AgAl<sub>3</sub>Sb<sub>2</sub>Te<sub>2</sub> (P-4m2, tetragonal) by PET-MAD-S 1.6 (machine-learned potential) (remark: without LO-TO splitting) -> highest Γ-point phonon frequency 336 cm⁻¹
Cs<sub>3</sub>RbSe<sub>2</sub> (P-4m2, tetragonal) by DFT-PBEsol -> volume 46.4 Å3/atom
Ba2CaScSb2 (P-4m2) by DFT-r2SCAN (remark: without LO-TO splitting) -> highest Γ-point phonon frequency 212 cm⁻¹
Zr<sub>2</sub>PdSi<sub>2</sub> (Immm, orthorhombic) by SevenNet-0 (machine-learned potential) -> volume 17.2 Å3/atom
Sr<sub>2</sub>BeN<sub>2</sub> (I4/mmm, tetragonal) by DFT-r2SCAN -> minimum optical phonon frequency ω<sub>min</sub> at the Γ point (imaginary modes negative) 110.1 cm⁻¹, directionally averaged lattice thermal conductivity κ<sub>L</sub> at 300 K 8.188 W/(m·K), κ<sub>L</sub> perpendicular to c at 300 K 8.412 W/(m·K), c-axis lattice thermal conductivity at 300 K 7.739 W/(m·K), orientation-averaged phonon thermal conductivity at 300 K for isotopically pure material 8.216 W/(m·K)
AlBN<sub>2</sub> (Pmn2<sub>1</sub>, orthorhombic) by rev-vdW-DF2 -> theoretical electronic band gap 4.31 eV
Y<sub>2</sub>Ni<sub>2</sub>Al (Immm, orthorhombic), keeping the Er<sub>2</sub>Ni<sub>2</sub>Al lattice by PBEsol+SOC -> near-Fermi-level density of states (DOS, window half-width ≈ 0.2 eV) 0.728 states/eV per atom
AgTaCl<sub>6</sub> (R-3, rhombohedral), at 1.5 gigapascals by DFT-PBEsol -> volume 22.7 Å3/atom
Hf<sub>2</sub>NbInC (P4/mmm, tetragonal) by DFT-r2SCAN -> volume 17.7 Å3/atom
YSc<sub>2</sub>Al<sub>2</sub>N<sub>5</sub> (Cm, monoclinic) by DFT-PBEsol -> conduction-band effective mass 0.30 m0
V5RhZn2 (P-4m2) by DFT-PBEsol (remark: doubtful) -> phonon-limited basal-plane resistivity at 300 K 97.36 μΩ·cm, c-axis resistivity due to electron-phonon scattering at 300 K 152.6 μΩ·cm, λ<sub>ep</sub> 0.828, electronic MFP λ<sub>e</sub> (T = 300 K) 1.171 nm
CdI2-type GeI<sub>2</sub>, -0.75% isotropic strain within the (0001) plane by r2SCAN+rVV10 -> minimum optical phonon frequency ω<sub>min</sub> at the Γ point (imaginary modes negative) 64.40 cm⁻¹
CdSnS2 (C2/m) by DFT-HSE06 -> theoretical electronic band gap 0.35 eV
Na<sub>2</sub>Hf<sub>2</sub>O<sub>5</sub> (C2/m, monoclinic) by DD-PBE0 -> theoretical electronic band gap 6.64 eV
LuZrTi2P2 (I4mm), -1.5% biaxial strain in the (001) plane by r2SCAN+D3(BJ) -> volume 16.4 Å3/atom
HfMoSi (Ima2, orthorhombic) by PET-OMat-S (machine-learned potential) (remark: without LO-TO splitting) -> highest Γ-point phonon frequency 383 cm⁻¹